Calculated properties

Compound	System	Method	Remark	Isotropic ⁶⁷Zn hyperfine coupling [MHz]	Principal ⁶⁷Zn hyperfine value (smallest in size) [MHz]	Principal ⁶⁷Zn hyperfine value (middle in size) [MHz]	Principal ⁶⁷Zn hyperfine value (largest in size) [MHz]
amorphous GaZnO_x (Ga/Zn = 1/5)	Zn atom (neighbours O at 1.92, 1.92 and 1.94 Å; H at 1.80 Å; nearest metal Ga at 2.80 Å; 1.8 Å from the defect) at an O vacancy holding one H (charge 0; as H on metal; the missing O was bonded to 1 Ga and 2 Zn; nearest metals Ga at 1.6 Å, Zn at 1.9 Å, Zn at 1.9 Å, Zn at 2.9 Å and Ga at 3.2 Å)	LAK on r2SCAN geometries	not checked against measurements; a learned potential made the glass; it may ionize in a larger cell; the isotropic part lacks core polarization; this form is never the stable one in HSE06	44.2	39.2	39.8	53.6
amorphous InZnO_x (In/Zn = 1/2)	Zn atom (neighbours O at 1.93, 1.96 and 2.00 Å; nearest metal Zn at 2.86 Å; 1.95 Å from the defect) at an O vacancy with one H 3.9 Å away (charge 0; as H on metal; the missing O was bonded to 1 In and 3 Zn; the metals nearest to the vacant site are In at 1.9 Å, Zn at 1.9 Å, In at 2.4 Å, In at 2.6 Å and Zn at 3.2 Å)	LAK on r2SCAN geometries	not checked against measurements; a learned potential made the glass; it may ionize in a larger cell; the isotropic part lacks core polarization; this form is never the stable one in HSE06	215	206	208	232
amorphous GaZnO_x (Ga/Zn = 2/1)	Zn atom (neighbours O at 1.90, 2.01, 2.06 and 2.11 Å; nearest metal Ga at 2.73 Å; 2.24 Å from the defect) at an O vacancy (charge +1; the missing O was bonded to 2 Ga and 1 Zn; nearest metals Ga at 1.9 Å, Zn at 2.2 Å, Ga at 2.7 Å, Ga at 3.1 Å and Ga at 3.3 Å)	HSE06 on r2SCAN geometries	not checked against measurements; a learned potential made the glass; the isotropic part lacks core polarization; this form is never the stable one in HSE06	13.0	11.4	12.7	14.9
amorphous In-Ga-Zn oxide (In:Ga:Zn = 1:3:2)	Zn atom (neighbours O at 1.90, 1.95 and 2.09 Å; nearest metal Zn at 2.82 Å; 1.38 Å from the defect) at an O vacancy with one H 3.6 Å away (charge 0; as H on metal; the missing O was bonded to 1 Ga and 3 Zn; the metals nearest to the vacant site are Zn at 1.4 Å, Ga at 1.8 Å, Ga at 3.2 Å, Zn at 3.4 Å and Ga at 3.6 Å)	LAK on r2SCAN geometries	not checked against measurements; a learned potential made the glass; the isotropic part lacks core polarization; this form is never the stable one in HSE06	136	128	130	151
amorphous oxide with a metal composition of In:Ga:Zn = 1:3:6	Zn atom (neighbours O at 1.95, 1.97, 2.00 and 2.12 Å; nearest metal Zn at 2.82 Å; 4.72 Å from the defect) at an O vacancy holding one H (charge 0; as H on metal; the missing O was bonded to 1 In, 2 Ga and 1 Zn; nearest metals Zn at 1.7 Å, Ga at 1.9 Å, Ga at 2.3 Å, In at 2.7 Å and Ga at 3.2 Å)	LAK on r2SCAN geometries	not checked against measurements; a learned potential made the glass; it may ionize in a larger cell; the isotropic part lacks core polarization; this form is never the stable one in HSE06	29.2	23.6	25.6	38.5
amorphous oxide with a metal composition of In:Ga:Zn = 5:1:6	Zn atom (neighbours O at 1.91, 1.91 and 2.15 Å; nearest metal Ga at 2.78 Å; 1.67 Å from the defect) at an O vacancy holding one H (charge 0; as H on metal; the missing O was bonded to 1 In, 1 Ga and 1 Zn; nearest metals Zn at 1.7 Å, Ga at 1.8 Å, In at 2.3 Å, Zn at 3.4 Å and Zn at 3.5 Å)	LAK on r2SCAN geometries	not checked against measurements; a learned potential made the glass; it may ionize in a larger cell; the isotropic part lacks core polarization; this form is never the stable one in HSE06	112	101	106	131
amorphous InGaZnO4 of low density (5.24 g/cm³)	Zn atom (neighbours O at 1.86 and 2.00 Å; H at 1.64 Å; nearest metal Ga at 2.74 Å; 1.59 Å from the defect) at an O vacancy holding one H (charge 0; as H on metal; the missing O was bonded to 2 Ga and 1 Zn; nearest metals Zn at 1.6 Å, Ga at 1.9 Å, Ga at 2.7 Å, Zn at 2.8 Å and Zn at 3.6 Å)	HSE06 on r2SCAN geometries	not checked against measurements; a learned potential made the glass; the isotropic part lacks core polarization; this form is never the stable one in HSE06	10.5	0.2	2.8	28.6
amorphous oxide with a metal composition of In:Ga:Zn = 1:1:2	Zn atom (neighbours O at 1.99, 2.03, 2.03 and 2.05 Å; H at 2.02 Å; nearest metal Zn at 2.87 Å; 2.02 Å from the defect) at an O vacancy holding one H (charge 0; as H on metal; the missing O was bonded to 1 In, 1 Ga and 2 Zn; nearest metals In at 1.6 Å, Zn at 2.3 Å, Zn at 2.4 Å, Ga at 2.4 Å and Ga at 3.5 Å)	LAK on r2SCAN geometries	not checked against measurements; a learned potential made the glass; the isotropic part lacks core polarization; this form is never the stable one in HSE06	14.6	12.7	13.9	17.2
amorphous oxide with a metal composition of In:Ga:Zn = 4:2:3	Zn atom (neighbours O at 1.88, 1.93 and 2.01 Å; nearest metal In at 2.66 Å; 1.86 Å from the defect) at an O vacancy holding one H (charge 0; as H on metal; the missing O was bonded to 2 In and 1 Zn; nearest metals Zn at 1.9 Å, In at 1.9 Å, In at 2.9 Å, In at 2.9 Å and Ga at 3.2 Å)	HSE06 on r2SCAN geometries	not checked against measurements; a learned potential made the glass; the isotropic part lacks core polarization; this form is never the stable one in HSE06	185	172	174	210